First-principles data

WC predicts that rock-salt ZrN (Fm-3m) has a N(E) within ~0.4 eV of E$_{F}$ of 0.331 states/eV per atom. LDA predicts that $\mathrm{Mg_{Ni}}$ in Ni (Fm$\bar{3}$m) (1 out of 27) has a N(E) within ~0.4 eV of E$_{F}$ of 1.575 states/eV per atom, a spin polarization ratio near the Fermi energy of -55.41 %, a total spin moment per cell of 14.85 μB and a maximum site-projected spin moment of 0.615 μB.